compound & system & functional & remark & result \\
\hline
F-terminated Si(111) with one F per top-layer Si atom & etch step (*Si)SiF3 + *Si-F → *Si + *Si + SiF4(g) (SiF4 leaving, with a neighbour's F; once the site has reacted with 2 F2), cell area 1.15 nm² & transition-state theory on RPBE//r2SCAN+rVV10 & r2SCAN+rVV10 missed its lab check on barriers; an adsorbed atom starts beneath the surface & log10 of the rate constant for crossing the barrier (in s⁻¹) at 25 °C -1.6; log10 of the rate constant for crossing the barrier (in s⁻¹) at 250 °C 4.8; log10 of the rate constant for crossing the barrier (in s⁻¹) at 600 °C 8.3 \\
α-cristobalite SiO2(101) with 4.9 single silanols per nm² & reaction O-Hf(NEtMe)3* + H2O + H2O → O-Hf(NEtMe)2(OH)* + HNEtMe + H2O (co-reactant's ligand exchange; following O-H* + Hf(NEtMe)4 → O-Hf(NEtMe)3* + HNEtMe; the grafted Hf is bonded to one O and one OH of the surface), 1.63 nm² cell & transition-state theory on HSE06-D3(BJ)//r2SCAN+rVV10 & r2SCAN+rVV10 missed its lab check on barriers; the products lie above the transition state & log10 of the surface reaction rate constant in s⁻¹, starting from the adsorbed state, at 100 °C 6.6; log10 of the surface reaction rate constant in s⁻¹, starting from the adsorbed state, at 200 °C 7.6; log10 of the surface reaction rate constant in s⁻¹, starting from the adsorbed state, at 300 °C 8.2; log10 of the surface reaction rate constant in s⁻¹, starting from the adsorbed state, at 400 °C 8.6 \\
clean Si(001)-2×1 with −1.5% in-plane biaxial strain & reaction Ge (second layer) + Si (top layer) → Ge (top layer) + Si (second layer) (direct exchange between the top two layers; the two bonded atoms swap places directly, with no adatom or vacancy to help), surface supercell of 2.29 nm² & transition-state theory on rev-vdW-DF2//r2SCAN+rVV10 & not checked against measurements; a bare dimer is flat rather than buckled in some state; its electronic state is in doubt & log10 of the rate constant in s⁻¹ at 400 °C 4.1; log10 of the rate constant in s⁻¹ at 600 °C 6.3; log10 of the rate constant in s⁻¹ at 800 °C 7.6; log10 of the rate constant in s⁻¹ at 1000 °C 8.5 \\